Simulation summary

[HSE06] cubic aluminum arsenide, Mn atom occupying an Al lattice site (Mn(Al)) (remark: this method missed its lab check): lowest stable charge state q = -1 e
[r²SCAN-D4//ωB97X-D3(BJ)] non-resonant production of the Au⁺/I⁻ ion pair by electron impact on gaseous AuI (remark: not checked against measurements; includes a large, rough spin-orbit shift): 0 K thermochemical limit for the reaction = 9.04 eV